We ran r²SCAN+rVV10 on Hf₃Te₄ [P6₃/m] and found that its E_f is -0.87 eV atom⁻¹.